DFT results

formula	symmetry	case	functional	remark	work function Φ [eV]
Ti$_{2}$Mo$_{3}$ (11-20)	R-3m	8.8 Å film	BEEF-vdW	-	4.70
Ca$_{3}$Mg$_{2}$Al$_{7}$	-	slab model of the (100) surface, about 14 Å thick (on the ordered crystal's own axes)	SCAN+rVV10	doubtful: a label or description may not fit the structure that was computed	3.45
SrLa2Ag	P4mm	(110) surface, 8.0 Å film	r2SCAN+D3(BJ)-ATM+SOC	-	2.66
MgZr$_{2}$N (11-20)	R3m	4.9 Å film	GGA-PBEsol	-	3.35
TiIrO$_{4}$ (1 1 0)	I4$_{1}$md	6.9 Å film	LDA	-	6.73
InBiO2	-	(10-10) film, about 9 Å thick (on the ordered crystal's own axes), with Au for the outermost Bi	GGA-PBEsol	-	4.17
Y$_{2}$ScCu$_{3}$ (1 0 1)	P4/mmm	9.6 Å film	HSE	-	3.46
Zr4C2TeSe	P-6m2	(11-20) surface, 5.2 Å film	HSEsol	-	3.73
WPt$_{5}$ (10-10)	R32	8.3 Å film	HSE	-	5.05
ZrAuGa (11-20)	P-6m2	6.5 Å film	GGA-PBEsol	-	4.47
Y$_{4}$ZnAl (1 0 1)	P4/mmm	10.1 Å film	GGA-PBEsol	-	2.97
La$_{2}$Cu$_{2}$Ga (1 0 1)	P4/mbm	3.5 Å film	r²SCAN	-	2.71
NbMo	Fd-3m	(001) surface, 12.8 Å film	r²SCAN	-	3.63
BiTeS$_{2}$O (1 0 0)	P4/nmm	11.8 Å film	LDA	-	4.85
Au$_{3}$Ag$_{8}$ (1 0 0)	C2/m	4.4 Å film	AM05	doubtful	4.34
WMoS$_{3}$Se	Cm	2D sheet, 5 layers	EV93	doubtful	5.30